Calculated properties

| compound | space group | system | theory | remark | result |
|---|---|---|---|---|---|
| reaction Ru(EtCp)(dmpd)* + O* → Ru(EtCp)* + CH3C(CH2)CHC(CH3)CH2O* on Ru(10-11) | - | dmpd: 2,4-dimethylpentadienyl | harmonic transition-state theory on RPBE//rev-vdW-DF2 | only an estimate, as no saddle converged | log10(k_f/s⁻¹) at 200 °C, per site at unit coverages 8.3; log10(k_f/s⁻¹) at 300 °C, per site at unit coverages 9.1; log10(k_f/s⁻¹) at 400 °C, per site at unit coverages 9.7; log10 of the site-normalized backward rate constant in s⁻¹ at unit coverages, 300 °C -7.0 |
| Be-substituted InAlP₂ (P-4m2, 6.25% of Al atoms replaced, dopant density 6.8×10²⁰ cm⁻³) | - | ordered alloy, periodic array of neutral dopants, at the undoped r2SCAN lattice, no spin-orbit coupling | TASK on r2SCAN geometries | the same calculation in HSE06 missed its lab check; the band edge that is followed isn't the host's outermost in this method | theoretical energy gap change of the dopant-free host with an equal number of holes in a homogeneous neutralizing background 0.032 eV |
| CF₂ on hydroxylated MgO(111) with a bridging-OH density of 13.1 per nm² | - | coverage 1.09 per nm², reacted: split into CHOF (with OH from the surface, unbound) and F (on Mg), 1 C-F bond opened | HSE06-D3//r2SCAN+rVV10 | not checked against measurements; other products may be lower | reactive adsorption energy relative to the gas-phase molecule (negative = exothermic) -2.44 eV |
| 4H-SiC(0001), with one H on each top Si atom | - | etch step (*C)3Si• + SF6(g) → (*C)3SiF + SF5(g) (the dangling bond taking F from SF6), 0.98 nm² cell | r2SCAN+rVV10 | this method missed its lab check on barriers; on the hexagonally stacked one of this polytype's two terraces; semilocal DFT tends to lower or remove radicals' barriers | activation energy E_a with respect to the adsorbed reactant state 0.18 eV; energy of the transition state with respect to the infinitely separated reactants 0.03 eV; E(TS) − E(adsorbed products) 2.63 eV; overall activation barrier including desorption (largest uphill energy difference from any state to a later one) 0.26 eV |
| oxygen vacancy (V_O) in the vicinity of the Al₂O₃/In₀.₅Ga₀.₅As(110) interface | - | 2.5 Å into the amorphous Al2O3 from interface 2, the lower (110) face of In0.5Ga0.5As against Al2O3, at a site bonded to 3 Al | HSE06 hybrid DFT | one site in one model; one charge is only metastable; not converged with the cell's size; this method missed its lab check | E_t − E_v (+1/0), In₀.₅Ga₀.₅As -0.66 eV; conduction band minimum of In₀.₅Ga₀.₅As minus the (+1/0) charge transition level 1.18 eV; E_t − E_v (+1/0), a-Al₂O₃ 2.75 eV; trap level (+1/0) below E_C of a-Al₂O₃ 2.69 eV |
| elementary step *AlH(N(CH₃)₂) → *AlH + *N(CH₃)₂ on the Al termination of NiAl(100) | - | - | rev-vdW-DF2 | this method puts whole depositions too far uphill | energy change of the surface reaction, each species adsorbed on its own -0.25 eV |
| reaction Ti(CH3CH(CH3)O)2* → Ti(CH3CH(CH2)O)(CH3CH(CH3)O)* + H* on Si/Ti-terminated Ti5Si3(0001) | - | - | harmonic transition-state theory on RPBE//rev-vdW-DF2 | the program warned about an electronic state | log10(k_f/s⁻¹) at 200 °C 4.7; log10(k_f/s⁻¹) at 300 °C 6.0; log10(k_f/s⁻¹) at 400 °C 6.9; log10 of the site-normalized backward rate constant in s⁻¹ at unit coverages, 300 °C -2.9 |
| calcium- and zirconium-codoped wurtzite GaN, with 16.7% and 16.7% of cation sites occupied, respectively | - | (0001) film at -2% biaxial strain, one quasi-random Ga32Ca8Zr8N48 cell, uniform polarization reversal through the layered hexagonal structure | r2SCAN meta-GGA | not checked against measurements | ΔE_sw (switching barrier) 397.7 meV per formula unit; energy of the polarization-reversed state with respect to the starting state, for a fixed dopant arrangement -1.9 meV per formula unit; ferroelectric polarization P_s along c, half of the total reversal 2P_s 122.7 μC/cm² |
| the reaction TiO(CH3CH(CH3)O)3* → Ti(CH3CH(CH3)O)3* + O* on N/Ti-terminated TiN(100) | - | - | rev-vdW-DF2 | - | d_TS(Ti-O), breaking bond 3.40 angstrom; magnitude of the imaginary frequency at the transition state in the rigid-slab approximation 29 cm^-1; net Bader charge of the adsorbate at the transition state -1.02 e; ZPE difference between transition state and initial state -0.01 eV |
| antiferrodistortive O₃SrTi | - | ruthenium-for-titanium substitution (Ru_Ti), net spin 2 μB at charge 0 and 1 μB at charge -1 | HSE06 hybrid DFT | depends on the cell's size; may include a distortion of the host itself | (0/1−) charge transition level above the VBM 2.33 eV; (0/1−) charge transition level below the CBM 1.02 eV |
| aqueous cleavage of the Ge-O bond of Ge(GeH3)(OH)2-OGeH3 (a cluster model of germanium's native oxide) by F⁻ | - | 3 further explicit waters, etchant at 1 mol/L, associative path | PBE0-D3(BJ)/SMD//B3LYP-D4 | this method missed its lab check | Gibbs free energy of activation ΔG‡ at 25 °C for the greatest climb from the reactants or any previously reached minimum 73.8 kJ/mol; log10 k (Eyring, per bond, k in s⁻¹, 25 °C, 1 M etchant) -0.1 |
| post-reaction complex of the gas-phase protolysis Nb(N(CH₃)₂)5 + N₂H₄ → Nb(N(CH₃)₂)4(NH₂NH) + HN(CH₃)₂ | - | singlet | PW6B95-D3(BJ)//ωB97X-D3(BJ) | not checked against measurements | H_rel (298 K, separated reactants as zero) -41.4 kJ/mol |
| PtF₆(g) + 3 CH₃CH(CH₃)OH(g) → Pt(s) + 3 CH₃C(CH₃)O(g) + 6 HF(g) | - | - | ωB97M(2) with measured sublimation enthalpies | the same calculation in ωB97M-V missed its lab check | enthalpy change of the reaction at 298 K -8.94 eV |
| monoclinic HfO₂ | P2₁/c, no. 14 | silicon-niobium pair (Si_Hf–Nb_Hf), charge 0, spin 1/2, about C1 symmetry, nucleus: O with 1 Nb at 2.01 Å and 2 Hf at 2.15 to 2.18 Å, 2.01 Å from the atom with the most spin | DD-PBE0 on HSE06 geometries | - | Fermi contact hyperfine coupling a_iso of ¹⁷O 2.98 MHz; axial component of the ¹⁷O hyperfine tensor, (A∥ − A_iso)/2 -3.22 MHz; e²qQ/h for ¹⁷O -1.18 MHz; Voronoi atomic spin population ρ 0.020 electrons |
| post-reaction complex for the gas-phase silyl transfer ZrF₄ + SiH₂Cl₂ → Zr(SiHCl₂)F₃ + HF | - | singlet | ωB97M-V//ωB97X-D3(BJ) | not checked against measurements | H_rel (298 K, separated reactants as zero) 160.2 kJ/mol |
| product complex of the gas-phase abstraction Al(N(CH3)2)3 + NH2 → Al(CH3NCH2)(N(CH3)2)2 + NH3 | - | doublet | PW6B95-D3(BJ)//ωB97X-D3(BJ) | not checked against measurements | H_rel (298 K, separated reactants as zero) -171.3 kJ/mol |
| β-Ga2O3 | C2/m | Cl on O's site next to Mg on Ga's site, charge +1, spin 1/2, on the O site with 3 Ga at a mean 1.91 Å and the Ga site with 6 O at a mean 2.00 Å, about C1 symmetry, nucleus: O with 3 Ga at 1.85 to 1.93 Å, 2.74 Å from the atom with the most spin | HSE06 hybrid DFT | - | principal component of A(¹⁷O) with the smallest absolute value 0.77 MHz; intermediate-magnitude principal value of the ¹⁷O hyperfine tensor 0.94 MHz; ¹⁷O A-tensor eigenvalue of largest magnitude -17.5 MHz; core contribution to the ¹⁷O Fermi contact term 4.83 MHz |
| HfZrO4 | Pc | Mg on Hf's site next to a vacancy of O, polar orthorhombic phase, Hf and Zr in alternate (001) planes, charge +1, spin 1/2, on the O site with 2 Hf and 1 Zr at a mean 2.11 Å, about C1 symmetry, nucleus: O with 1 Hf at 2.09 Å and 2 Zr at 2.09 to 2.15 Å, 2.62 Å from the atom with the most spin | r2SCAN on HSE06 geometries | this charge is never the stable one; in a test radical the isotropic part was over 25% off the all-electron value | Fermi contact hyperfine coupling a_iso of ¹⁷O -7.38 MHz; axial component of the ¹⁷O hyperfine tensor, (A∥ − A_iso)/2 -6.77 MHz |
| amorphous SiO₂ surface model (OH coverage = 4.1 nm⁻²) | - | band of the bend of OH bonded to Si (the lower in wavenumber of 2 such; 2 modes per cell) at the reacting site before the step O-H* + O-HfBr3* → (O)2HfBr2* + HBr (earlier: HfBr4 binds at O-H and loses Br as HBr), 1.5 nm² cell | r2SCAN+rVV10 | not checked against measurements; one small patch, and a learned potential made the glass | infrared intensity per cell for polarization perpendicular to the surface 12 km/mol |
| gaseous SiH2(PH3) | - | name: dihydrido(phosphine)silicon | binary-encounter-Bethe (BEB) theory on G0W0 levels//ωB97X-D3(BJ) | this method missed its lab check | maximum total EI cross section 10.4 Å² |
| β-ZrF₄ (100) surface | - | reaction Zr* + 4 F* + 2 CH3COOH(g) → Zr vacancy + ZrF2(CH3COO)2(g) + 2 HF(g) at a top Zr atom (originally bonded to 6 F), 1.54 nm² cell | RPBE//r2SCAN+rVV10 | r2SCAN+rVV10 missed its lab check on which materials etch | energy of the overall reaction per atom removed 1.34 eV |
| Al7BN8 | Cm | Si on N's site, an ordered alloy, on the 2a site with 1 B + 3 Al neighbours at a mean 1.83 Å | r2SCAN with HSE06 band edges | a further charge may be stable; this method missed its lab check | maximum stable charge state 5 e; lowest value of q among the stable charge states -1 e |
| O vacancy with 2 N in place of 2 O beside it near the interface of orthorhombic Hf0.5Zr0.5O2(100) on amorphous Al2O3 | - | 0.7 Å into the amorphous Al2O3 from interface 1 | HSE06 hybrid DFT | one site in one model; this method missed its lab check | E_t − E_V (+2/0, o-Hf₀.₅Zr₀.₅O₂) 2.53 eV |
| the reaction WBr5(g) + 5/3 Al(CH3)3(g) → W(s) + 5/3 AlBr3(g) + 5/2 C2H6(g) | - | - | RPBE//rev-vdW-DF2 | this method missed its lab check, putting depositions too far uphill | ZPE-uncorrected reaction energy (electronic energies only) -5.55 eV; Gibbs free energy change at 200 °C for gaseous reactants and products each at 1 bar -5.79 eV; Gibbs free energy change at 300 °C for gaseous reactants and products each at 1 bar -5.87 eV; Gibbs free energy change at 400 °C for gaseous reactants and products each at 1 bar -5.94 eV |